When the (321) surface of Fe2NiB (I-4) is calculated with r²SCAN, the surface energy is 2.51 J/m2.
We ran r²SCAN on the (312) facet of CoSn2 (No. 140) and found that its surface energy is 0.79 J/m2.
When the (001) facet of NTi3Zn (No. 63) is calculated with r²SCAN+rVV10, the surface energy is 2.40 J/m2.
We ran r²SCAN+rVV10 on the (10-14) facet of Al3AuHf2 (No. 166) and found that its surface energy is 2.14 J/m2.
When the (331) facet of MgPo (No. 216) is calculated with r²SCAN (remark: may be polar), the surface energy is 0.43 J/m2.
We ran r²SCAN on the (0001) facet of Al2CN2Ti5 (No. 166) and found that its surface energy is 2.27 J/m2.
When the (011) surface of CaFeOSe (Pnma) is calculated with r²SCAN, the surface energy is 0.65 J/m2.
We ran r²SCAN on the (10-12) surface of TiP-type HfAs (P63/mmc) and found that its surface energy is 1.41 J/m2.